Calculated properties

Fr4ZnSb2 in R-3m | DFT (r2SCAN) | lowest optical phonon at the zone centre (negative if imaginary) 18.55 cm⁻¹
ScNb2Si2 in P4/mbm | r2SCAN+SOC | density of states within about 0.2 eV of the Fermi level 0.422 states/eV per atom